DFT results

crystal; symmetry; system; method; density of electronic states g(E) within roughly 0.4 eV on either side of the Fermi level [states/eV per atom]
ZrMo2Se6; P-31c; -; HSE06; 0.351
La8SiSb5; I-4; neutral La self-interstitial (La_{i}), calculated in a cell of 28 atoms; TM; 0.864